Calculated properties

LaPt2Si2 (space group P21/c); DFT (r2SCAN); cell volume per atom: 18.4 Å^3/atom
alpha-Zr (space group P63/mmc); DFT (r2SCAN); reflectivity for light of wavelength 450 nm: 62 %; reflectivity for light of wavelength 550 nm: 65 %; reflectivity for light of wavelength 633 nm: 63 %; reflectivity for light of wavelength 650 nm: 63 %
NbMnNi14 (space group P4/mmm); DFT (r2SCAN); ωp: 3.23 eV; Fermi-surface rms average of vF: 2.01 ×10⁵ m/s; interconnect figure of merit ρλ: 13.1 ×10⁻¹⁶ Ω m²; minimum plasma frequency: 2.50 eV; ħω_p (max): 3.55 eV; product of resistivity and electron mean free path along the most favourable axis: 11.6 ×10⁻¹⁶ Ω m²
C14H8F16I2N2 (space group P-1); r2SCAN+rVV10 shifted to the HSE06 gap; long-wavelength refractive index: 1.59; high-frequency relative permittivity: 2.54; refractive index at 589 nm: 1.61; long-wavelength Δn: 0.189; birefringence at 589 nm: 0.206; Abbe no.: 45
Pt2Mo-type VNi2 (space group Immm); DFT (r2SCAN); C44: 157 GPa; C55: 51.7 GPa; C66: 144 GPa
Rb3GeSe3 (space group C2/m); r2SCAN+rVV10; mean atoms-in-molecules (AIM) charge on Rb: 0.80 e; mean atoms-in-molecules (AIM) charge on Ge: 0.78 e; mean atoms-in-molecules (AIM) charge on Se: -1.06 e
Mg8Ga3Sn3 (space group P-1); DFT (r2SCAN); per-atom electron population of the occupied Ga(4s) states: 1.6; centroid of the occupied Ga 4s PDOS (EF = 0): -5.67 eV; per-atom electron population of the occupied Ga(4p) states: 2.6; centroid of the occupied Ga 4p PDOS (EF = 0): -3.23 eV; per-atom electron population of the occupied Sn(5s) states: 1.7; centroid of the occupied Sn 5s PDOS (EF = 0): -7.35 eV
Sr8P5Br (space group I-4); r2SCAN+rVV10; heat of formation: -1.46 eV/atom
CeNiGa6 (space group P4/mmm); DFT (r2SCAN); maximum local spin magnetic moment μ_spin within a sphere: 0.98 μ_B
RbICl6 (space group C2/c); r2SCAN+rVV10; bulk elastic modulus: 15 GPa
C16H14CoN2O5 (space group P-1); r2SCAN+rVV10; distance between the nearest hydrogen and oxygen atoms: 0.99 Å; distance between the nearest hydrogen and carbon atoms: 1.08 Å; distance between the nearest carbon and oxygen atoms: 1.25 Å; distance between the nearest nitrogen and carbon atoms: 1.33 Å; nearest-neighbour C–C distance: 1.36 Å; distance between the nearest cobalt and oxygen atoms: 2.03 Å
GaSnI2Cl (space group Cmcm); r2SCAN+rVV10 shifted to the HSE06 gap; theoretical absorption onset energy minus bandgap: 0.26 eV; absorption threshold for vertical transitions at α = 10 μm⁻¹: 3.01 eV; direct-transition absorption coefficient α(589 nm): 0.00 per μm; limiting efficiency of a 0.5-micrometre-thick solar cell based on the direct absorption spectrum: 9.1 %
RhPt2 (space group P-3m1); DFT (r2SCAN); shear modulus of elasticity: 93.5 GPa; Young's modulus: 249 GPa; Poisson's ratio: 0.33; volumetric mass density: 18.3 g/cm³; bulk modulus: 246 GPa; universal anisotropy index (5G_V/GR + KV/KR − 6): 0.44
Sc2PS (space group R-3m); DFT (r2SCAN); unscreened intraband plasma energy: 5.06 eV; minimum unscreened plasma energy over polarizations: 4.65 eV; lowest plasmon energy: 1.58 eV; optical transparency window width ΔE above the plasmon: 0.00 eV; solar absorptance at zero transmittance: 54 %; fraction of daylight transmitted by a 10-nm-thick film: 59 %
C18H42B20 (space group P-1); r2SCAN+rVV10; energy above the convex hull: 125 meV/atom; atomization energy per atom: 4.62 eV/atom; volumetric mass density: 1.11 g/cm³
Na2PmBiS4 (space group P2/m); DFT (r2SCAN); electron effective mass for density of states calculations: 0.85 m_0; Nc at 300 K: 2e+19 cm⁻³; E_CB2 − E_CB1: 0.28 eV; hole eff. mass: 0.61 m_0; hole DOS mass mdh: 0.79 m_0; effective valence band density of states (300 K): 1.8e+19 cm⁻³
Nb2CrIr9 (space group P4/mmm), Mössbauer hyperfine parameters of 193Ir; DFT (r2SCAN); average isomer shift relative to Ir metal: 0.59 mm/s
Ti2Rh5Ge (space group Pbam); DFT (r2SCAN); ωp: 2.63 eV; Fermi-surface rms average of vF: 2.91 ×10⁵ m/s; interconnect figure of merit ρλ: 22.0 ×10⁻¹⁶ Ω m²; minimum plasma frequency: 1.97 eV; ħω_p (max): 3.17 eV; product of resistivity and electron mean free path along the most favourable axis: 15.5 ×10⁻¹⁶ Ω m²
Ir2ZrIn (space group I4/mmm); DFT (r2SCAN); per-atom electron population of the occupied Ir(5d) states: 8.0; centroid of the occupied Ir 5d PDOS (EF = 0): -2.87 eV; per-atom electron population of the occupied Zr(4d) states: 2.9; centroid of the occupied Zr 4d PDOS (EF = 0): -3.26 eV; per-atom electron population of the occupied In(5s) states: 1.1; centroid of the occupied In 5s PDOS (EF = 0): -6.98 eV
Cs2MnF4 (space group I4/mmm); r2SCAN+U shifted to the HSE06 gap; long-wavelength refractive index: 1.55; high-frequency relative permittivity: 2.40; refractive index at 589 nm: 1.56; long-wavelength Δn: 0.000; birefringence at 589 nm: 0.001; Abbe no.: 72
NaClF2 (space group P63/mmc); r2SCAN shifted to the HSE06 gap; long-wavelength refractive index: 1.56; high-frequency relative permittivity: 2.43; refractive index at 589 nm: 1.58; long-wavelength Δn: 0.491; birefringence at 589 nm: 0.528; Abbe no.: 38
Co19Si8B4 (space group C2); DFT (r2SCAN); spontaneous magnetization: 0.61 T; spin polarization at the Fermi level: -5 %
Y6RuBr10 (space group P-1); r2SCAN+rVV10; maximum local spin magnetic moment μ_spin within a sphere: 0.17 μ_B
ScCoIn (space group Pnma); DFT (r2SCAN); heat of formation: -0.27 eV/atom
PbCu2(TeO3)2Cl2 (space group P21); r2SCAN shifted to the HSE06 gap; long-wavelength refractive index: 2.05; high-frequency relative permittivity: 4.20; refractive index at 589 nm: 2.11; long-wavelength Δn: 0.036; birefringence at 589 nm: 0.042; Abbe no.: 20
Y2Ir2Ge (space group C2/c); DFT (r2SCAN); per-atom electron population of the occupied Ge(4p) states: 2.9; centroid of the occupied Ge 4p PDOS (EF = 0): -3.75 eV
Na2SrPuBr8 (space group P2/m); r2SCAN+rVV10; valence-band separation Ev1 − Ev2 within the VBM spin channel: 0.00 eV
Zr3CoCu2 (space group Cmmm); DFT (r2SCAN); net spin moment: 0.06 μ_B/atom
CsYHgI6 (space group C2); r2SCAN+rVV10; distance between the nearest mercury and iodine atoms: 2.74 Å; distance between the nearest yttrium and iodine atoms: 2.96 Å; distance between the nearest cesium and iodine atoms: 3.76 Å
LiFeCr4O8 (space group F-43m); r2SCAN+U; theoretical energy gap: 1.65 eV
Rb2CuCdF6 (space group Cmmm); r2SCAN+U; distance between the nearest copper and fluorine atoms: 1.90 Å; distance between the nearest cadmium and fluorine atoms: 2.18 Å; distance between the nearest rubidium and fluorine atoms: 2.97 Å
C9H10ClCuNO3P (space group P-1); r2SCAN+rVV10 shifted to the HSE06 gap; refractive index at 589 nm in a direction 21° from the b axis: 1.62; refractive index n at 7° from [100] (λ = 589 nm): 1.97; refractive index (589 nm, 26° from c): 2.13